ZnCd2 (space group P-3m1) | r2SCAN+rVV10 | total magnetic moment per atom 0.00 μB/atom
HfAgCsTe3(210) (space group P21/m) | r2SCAN+rVV10 | E_surf 0.39 J m-2
PrIrTe (space group F-43m), (331) surface | r2SCAN+rVV10 | E_surf 1.14 J m-2
V19S36 (space group P1) | r2SCAN | maximum on-site magnetic moment 1.73 μB | saturation magnetic polarisation J_s 0.27 T | magnetic energy difference ΔE = E_other − E_FM (lowest-energy other order) 5 meV per magnetic atom
K5SbSe4 (space group Cmc21) | HSE06+D3 | ΔE_f -1.07 eV/atom
LiPt3Si6 (space group Immm) | r2SCAN | total magnetic moment per atom 0.00 μB/atom
NaGdZn6Ni8C32N32 (space group I-4) | HSE06 | calculated band-gap energy 4.10 eV
Cd2CaSr2As2Se2 (space group R-3m) | r2SCAN+rVV10 | calculated minimum direct band gap 1.39 eV
Sn3Nb4O16 (space group C2/m) | HSE06 | total magnetic moment per atom 0.00 μB/atom
AlAgLiBS4 (space group I-4) | r2SCAN | average volume per atom 18.2 Å³ per atom
Ta2Co3Ru (space group P63/mmc) | r2SCAN | ρ 13.28 g/cm3 | E_compound − E_competing phases 74 meV/atom | cohesive energy 6.20 eV/atom | total DOS at the Fermi energy 1.19 per eV per atom
PdSc (space group Pm-3m), neutral palladium vacancy (VPd) | r2SCAN with the RPA's correction | RPA-corrected palladium vacancy formation energy 2.28 eV
CdAgBa3S3F3 (space group Pmmn) | r2SCAN | bulk elastic modulus 55 GPa
Al7Pd16Ti6 (space group Fm-3m) | LDA | calculated band-gap energy 0.00 eV
Be2Ge2AsP3(010) (space group Pc) | the study of adsorption in HSE06+D4 (starting from r2SCAN's structures) | ΔE_ads(CO) at the HSE06-D4 level -0.82 eV
Co2MnTaSb2 (space group I-42d) | r2SCAN | average volume per atom 17.1 Å³ per atom
YLuGe2 (space group Amm2) | r2SCAN | mean formation energy of a set of vacancies 1.77 eV
GaMgBaLiSiN4 (space group P42) | r2SCAN+rVV10 | ρ 4.78 g/cm3 | E_compound − E_competing phases 30 meV/atom | cohesive energy 4.69 eV/atom
MnCoTe2(01-12) (space group P-3m1) | r2SCAN | E_surf 0.42 J m-2
Sn2CaBa (space group Pmn21) | r2SCAN | average volume per atom 34.8 Å³ per atom
Pd8Sc2Si3As2 (space group Cmce) | r2SCAN | ρ 8.04 g/cm3 | E_compound − E_competing phases 50 meV/atom | cohesive energy 4.89 eV/atom | total DOS at the Fermi energy 0.31 per eV per atom
CrHf15Mg16B64 (space group P6/mmm) | r2SCAN | average volume per atom 9.8 Å³ per atom
K16O7(O2) (space group I4/mmm) | r2SCAN | calculated band-gap energy 1.79 eV
W2Ba3O9 (space group R-3c) | HSE06 | calculated minimum direct band gap 5.08 eV